DFT results

We ran HSE06 on r2SCAN geometries on a Zn atom (bonded to 4 O; 2.76 Å from the defect) at an O vacancy holding one H (charge -1; as H on metal; the missing O was bonded to 1 In and 3 Zn; nearest metals Zn at 1.9 Å, Zn at 2.0 Å, Zn at 2.1 Å, In at 2.2 Å and Zn at 3.1 Å) in amorphous In-Zn oxide (In:Zn = 1:3) (remark: such values missed their lab check; a learned potential made the glass; it may ionize in a larger cell; metals trap two of the electrons, and in HSE06 such forms are almost never as stable as charge +1) and found that its ⁶⁷Zn quadrupolar coupling constant C_Q is -23.9 MHz.
When scission of surface-bound Pt(CH3)2(CO)2 into surface-bound Pt(CH3)(CO)2 and CH3 on Pt(111) is calculated with r2SCAN+rVV10//rev-vdW-DF2 (remark: this method puts whole depositions too far uphill; a ligand is bound by another atom than usual), the reaction energy at infinite separation of the adsorbed species is -0.44 eV.
We ran PBE0-D3(BJ)//ωB97X-D3(BJ) on the gas-phase ligand exchange Hf(N(CH3)2)3Cp + AlH3 → HfH(N(CH3)2)3 + AlH2Cp (remark: not checked against measurements) and found that its enthalpy of the singlet transition state for step 1 of 2 relative to the separated reactants at 298 K is -23.3 kJ mol⁻¹.
We ran HSE06 on r2SCAN geometries on an O atom (bonded to 1 In and 3 Zn; 3.50 Å from the defect) at an O vacancy holding one H (charge -1; as H on metal; the missing O was bonded to 4 Zn; nearest metals Zn at 1.6 Å, Zn at 1.6 Å, Zn at 1.8 Å, Zn at 2.1 Å and Zn at 3.3 Å) in non-crystalline In-Zn oxide of metal composition In:Zn = 1:2 (remark: such values missed their lab check; a learned potential made the glass; it may ionize in a larger cell; metals trap two of the electrons, and in HSE06 such forms are almost never as stable as charge +1) and found that its ¹⁷O quadrupolar coupling constant C_Q is 1.54 MHz.
When perovskite BaTiO3 with 1 substitutional In_Ti and 1 interstitial H in 8 formula units (0 K clamped monodomain response, lowest-energy atomic arrangement found, zero-stress geometry in P1, axes a_pc ≤ b_pc ≤ c_pc) is calculated with r2SCAN+rVV10 with PBEsol's Born charges and ε∞ (remark: this method missed its lab check; functionals disagree over twofold along one direction; the cell is polar, so this may be a frozen ferroelectric's response), the avg. static dielectric constant κ is 38.3, the static dielectric constant along a is 52.6, the ε_b(0) is 37.6 and the static relative permittivity along the c axis is 24.6.
When a Zn atom (bonded to 4 O; 3.77 Å from the defect) at interstitial H (charge -1; as H on metal; nearest metals Zn at 1.6 Å, Ga at 1.7 Å, Ga at 3.5 Å, In at 3.5 Å and In at 3.6 Å) in non-crystalline In–Ga–Zn oxide with [In]:[Ga]:[Zn] = 1:1:2 is calculated with r²SCAN (remark: such values missed their lab check; a learned potential made the glass; usually not the lowest form at this charge), the ⁶⁷Zn quadrupolar coupling constant C_Q is 29.9 MHz and the quadrupole asymmetry parameter η is 0.21.
We ran rev-vdW-DF2 on r2SCAN+rVV10 geometries on one CO molecule in amorphous SiOCN with 11% H (modelled as Si40O40N18C10H14) (at one cell's bottleneck, in a ring of 8 Si, 2 C, 1 N and 5 O atoms, centred 1.94 Å from the nearest atom of the undisturbed glass, closest contact C to H 2.32 Å) (remark: not checked against measurements; the glass is a bond-switching model; for the intact gas, which may also react with the glass) and found that its permeation barrier (highest point on the lowest-barrier path through the glass, relative to the free gas) is 1.10 eV and its activation energy for diffusion, from the most stable site to the top of the easiest path through the glass is 1.49 eV.
When Hf-site Si in orthorhombic HfO2 (hafnia) (space group No. 29) (spin-polarized, total moment 1 μB at charge state -1 and 0 μB at charge state -2) is calculated with r²SCAN (remark: such barriers missed their lab check, and real ones can be far lower), the classical barrier for electron capture at charge state -1 (configuration-coordinate diagram) is 0.05 eV, the activation barrier for capture of an electron at charge -1, Marcus model is 0.06 eV, the height of the crossing point above the initial-state minimum in the configuration coordinate diagram, hole capture at q = -2 is 1.91 eV and the non-radiative hole-capture barrier by Marcus theory, starting from charge state -2 is 2.44 eV.
When HfO2 (monoclinic, P21/c) with La on 12.5% of the cation sites, charge-balancing vacancies on 3.12% of the O sites and the dopants occupying adjacent cation planes in turn, normal to the polar phase's a axis (relaxed lattice, Hf28La4O62 simulation cell) is calculated with PBEsol, the ε_r^S (static, mean) is 20.6, the lowest principal static κ at fixed strain is 16.5, the intermediate principal static dielectric constant (strain-clamped) is 21.1 and the largest principal static dielectric constant at fixed strain is 24.1.
We ran r²SCAN on layered hexagonal (held flat) AlN with Li on 8.33% of the cation sites and Hf on 16.7% of the cation sites (stress-free, one quasi-random Al36Hf8Li4N48 cell) (remark: not checked against measurements) and found that its relative energy with respect to the wurtzite phase is 109.5 meV per formula unit.
We ran r2SCAN+rVV10 on Gd-doped antipolar orthorhombic Pbca HfO2 with 6.25% Gd on the cation sites and 1.56% charge-compensating O vacancies on the O sites (coherent with the (001) plane of the polar phase at +2% biaxial strain, in its own most stable orientation, one SQS supercell (Hf30Gd2O63)) and found that its cell volume per cation is 34.06 Å³ and its σ_∥ (mean in-plane stress, tensile positive) is 6.9 GPa.
When the dissociation of adsorbed Rh(CH2CHCH2)3 into adsorbed Rh(CH2CHCH2)2(CH2CHCH) and H on NH-precovered Rh(111) (3.8 NH per nm²) (slab cell with a surface area of 1.57 nm²) is calculated with harmonic transition-state theory on rev-vdW-DF2 (remark: this method missed its lab check on clean surfaces' barriers; may be too fast, as any rise to the separated fragments isn't counted), the log10 k_fwd (s⁻¹) at 200 °C is 4.9, the log10 k_fwd (s⁻¹) at 300 °C is 6.4 and the log10 k_fwd (s⁻¹) at 400 °C is 7.5.